- trigonal Nb10Sn7 (P-31m), neutral O at an interstitial site, supercell size: 34 atoms: DFT (PBEsol) electronic DOS in a window of about ±0.4 eV centered on the Fermi energy 0.663 states/eV per atom
- hexagonal ordered Nb2BSn0.5Ge0.5 (P-6m2): DFT (PBEsol) electronic DOS in a window of about ±0.4 eV centered on the Fermi energy 0.455 states/eV per atom
- Ti3Nb2Al2 (R-3m), neutral Nb-on-Ti antisite (next to 6 Al, 2 Nb and 6 Ti), 28-atom cell: r2SCAN meta-GGA electronic DOS in a window of about ±0.4 eV centered on the Fermi energy 0.971 states/eV per atom
- tetragonal LaSnSe (I4/mmm), neutral Sn on the Se site, supercell size: 30 atoms: r2SCAN meta-GGA electronic DOS in a window of about ±0.4 eV centered on the Fermi energy 0.319 states/eV per atom
- tetragonal MgYSn2 (P4/mmm): HSE06 hybrid DFT electronic DOS in a window of about ±0.4 eV centered on the Fermi energy 0.435 states/eV per atom
- L12 Pt3Sn, W atom occupying a Sn lattice site, 1 in every 8 substituted: r2SCAN meta-GGA electronic DOS in a window of about ±0.4 eV centered on the Fermi energy 0.426 states/eV per atom
- orthorhombic Sc2Pt4AlSi (Amm2), Ag atom occupying a Pt lattice site (next to 2 Al, 4 Pt, 4 Sc and 1 Si), 1 in every 24 substituted: HSE06 hybrid DFT electronic DOS in a window of about ±0.4 eV centered on the Fermi energy 0.230 states/eV per atom
- Sr2Fe3O3Se2 (Pbam), Sb substituting for Se, 1 in 8: r²SCAN+rVV10 electronic DOS in a window of about ±0.4 eV centered on the Fermi energy 0.255 states/eV per atom, spin polarisation near the Fermi level -55.31 %, total magnetic moment per cell 47.93 μ_B, maximum spin magnetic moment on a single atom 3.497 μ_B
- trigonal TaW2MoP4 (P3m1), Sb atom occupying a P lattice site (next to 3 Mo and 3 W), 1 in every 16 substituted: MS-B86bl electronic DOS in a window of about ±0.4 eV centered on the Fermi energy 0.418 states/eV per atom
- orthorhombic InB3P2As2 (Amm2), neutral P on the As site, supercell size: 72 atoms: DFT (PBEsol) electronic DOS in a window of about ±0.4 eV centered on the Fermi energy 0.076 states/eV per atom
- YAu2Al4Si (P4/nmm), neutral Si-on-Au antisite (5-fold site), 32-atom cell: DFT-LDA electronic DOS in a window of about ±0.4 eV centered on the Fermi energy 0.316 states/eV per atom
- trigonal Zr2TaC2N (P3m1), Si atom occupying a C lattice site (next to 3 Ta and 3 Zr), 1 in every 8 substituted: DFT (PBEsol) electronic DOS in a window of about ±0.4 eV centered on the Fermi energy 0.271 states/eV per atom
- tetragonal La2Ni3ZnSi4 (P-4m2), neutral native Si interstitial, supercell size: 30 atoms: DFT (PBEsol) electronic DOS in a window of about ±0.4 eV centered on the Fermi energy 0.348 states/eV per atom
- monoclinic Zr2WTiTe8 (C2/m): rev-vdW-DF2 electronic DOS in a window of about ±0.4 eV centered on the Fermi energy 0.571 states/eV per atom
- C14 YbOs2, Y atom occupying an Yb lattice site, 1 in every 12 substituted: DFT (PBEsol) electronic DOS in a window of about ±0.4 eV centered on the Fermi energy 2.786 states/eV per atom
- tetragonal Ca4In2O (I41/amd), Mg atom occupying a Ca lattice site (13-fold site), 1 in every 16 substituted: HSE06 hybrid DFT electronic DOS in a window of about ±0.4 eV centered on the Fermi energy 0.224 states/eV per atom
- orthorhombic Sr5Tl3 (Fmmm), neutral missing Sr atom (site 1 of 3), supercell size: 32 atoms: r²SCAN+SOC electronic DOS in a window of about ±0.4 eV centered on the Fermi energy 0.910 states/eV per atom
- rhombohedral Mo2CrMn3 (R-3m), neutral Mn on the Mo site, supercell size: 24 atoms: DFT (PBEsol) electronic DOS in a window of about ±0.4 eV centered on the Fermi energy 1.285 states/eV per atom, spin polarisation near the Fermi level -6.44 %, total magnetic moment per cell 0.812 μ_B, maximum spin magnetic moment on a single atom 2.395 μ_B
- tetragonal Ti2RuZn (P4/mmm), Al atom occupying a Zn lattice site, 1 in every 8 substituted: HSEsol electronic DOS in a window of about ±0.4 eV centered on the Fermi energy 0.306 states/eV per atom
- CaMg3Al8 (P3m1), Sn substituting for Al (site 4 of 4), 1 in 24: HSE06 hybrid DFT electronic DOS in a window of about ±0.4 eV centered on the Fermi energy 0.372 states/eV per atom
- YPt3Ga4 (P4/mmm), neutral Pt vacancy (8-fold site), 32-atom cell: SOGGA electronic DOS in a window of about ±0.4 eV centered on the Fermi energy 0.454 states/eV per atom
- tetragonal CrPtPd6 (P4/mmm), neutral Pt on the Pd site (site 1 of 2), supercell size: 32 atoms: HSE06 hybrid DFT electronic DOS in a window of about ±0.4 eV centered on the Fermi energy 0.721 states/eV per atom, spin polarisation near the Fermi level 55.32 %, maximum spin magnetic moment on a single atom 3.696 μ_B
- Pt5GaP (P4/mmm), neutral Ga vacancy, 28-atom cell: r2SCAN meta-GGA electronic DOS in a window of about ±0.4 eV centered on the Fermi energy 0.397 states/eV per atom
- InAl3N3P (P3m1), As substituting for P, 1 in 4: r2SCAN meta-GGA electronic DOS in a window of about ±0.4 eV centered on the Fermi energy 0.067 states/eV per atom